Crystal & Space group & Theory & Remark & Bulk over shear modulus & Longitudinal sound speed [km/s] & Transverse sound speed [km/s] & Mean sound speed [km/s] & Debye temperature [K] & Minimum lattice thermal conductivity [W/(m K)] \\
\hline
monoclinic SbO$_2$H$_5$Cl$_6$ & No. 15 & r2SCAN+rVV10 & - & 2.20 & 2.87 & 1.53 & 1.71 & 197 & 0.50 \\
ScCuIn2 & Cmcm & r2SCAN meta-GGA & metallic, and in good metals electrons carry most of the heat & 2.05 & 4.44 & 2.41 & 2.69 & 297 & 0.71 \\
monoclinic Fe$_5$Al & No. 12 & r2SCAN meta-GGA & metallic, and in good metals electrons carry most of the heat & 1.83 & 6.25 & 3.51 & 3.91 & 509 & 1.4 \\
norrishite (K$_{0.5}$Li$_{0.5}$MnSi$_2$O$_6$) & - & r2SCAN+U & - & 2.47 & 6.04 & 3.10 & 3.47 & 454 & 1.3 \\
CoNiZn4 & Cmmm & r2SCAN meta-GGA & metallic, and in good metals electrons carry most of the heat & 1.89 & 4.67 & 2.60 & 2.89 & 353 & 0.92 \\
Rb2Hg3Sn2S8 & P21/c & r2SCAN+rVV10 & - & 2.23 & 2.59 & 1.37 & 1.53 & 148 & 0.31 \\
Zr3Al5 & Cmcm & r2SCAN meta-GGA & metallic, and in good metals electrons carry most of the heat & 1.83 & 6.47 & 3.64 & 4.05 & 458 & 1.1 \\
rhombohedral Cu$_6$RhF$_{12}$ & No. 148 & r2SCAN meta-GGA & metallic, and in good metals electrons carry most of the heat & 3.60 & 4.54 & 2.04 & 2.30 & 302 & 0.93 \\
cubic ScCuZn$_2$ & No. 216 & r2SCAN meta-GGA & metallic, and in good metals electrons carry most of the heat & 2.39 & 4.90 & 2.54 & 2.84 & 344 & 0.92 \\
cubic perovskite CsCaF$_3$ & No. 221 & r2SCAN meta-GGA & - & 1.79 & 4.81 & 2.72 & 3.03 & 341 & 0.82 \\
rhombohedral Mg$_3$Pd$_2$Ga$_2$ & No. 166 & r2SCAN meta-GGA & metallic, and in good metals electrons carry most of the heat & 2.06 & 4.94 & 2.68 & 2.99 & 346 & 0.86 \\
monoclinic Sc$_4$GeTe$_2$Se & No. 10 & r2SCAN meta-GGA & metallic, and in good metals electrons carry most of the heat & 1.54 & 5.12 & 3.02 & 3.34 & 350 & 0.77 \\